DFT results

ScNi4Be8 (#139), compare: mixture by RPBE -> volume in RPBE 9.96 Å³ per atom, formation energy in RPBE -0.333 eV per atom
FeCoAu2 (P4/mmm), compare: mixture by RPBE -> volume in RPBE 15.38 Å³ per atom, formation energy in RPBE 0.171 eV per atom, largest moment on an atom in RPBE 3.14 μB